First-principles data

Q: What does transition-state theory on r²SCAN+rVV10 (no better than guessing on published processes) give for the initial uptake of tris(acetylacetonato)ruthenium with no inhibitor on clean Ru(0001) surface versus an a-TiO2 surface with 4.1 OH groups per nm² (under 10 Pa of precursor) (remark: this method missed its lab check on sticking probabilities; first steps on ideal surfaces, not a film's selectivity; one patch of a glass that a learned potential made; the limits are for a further step that takes 1 s or no time; this approach missed its lab check on selectivity; uptake on Ru(0001) may be too high; uptake on TiO2 may be too high)?
A: The lower limit of log10 of the uptake-rate ratio Ru(0001)/TiO2 at 150 °C is 0.0 and the upper limit of log10 of the uptake rate on Ru(0001) over that on TiO2 at 150 °C is 5.2.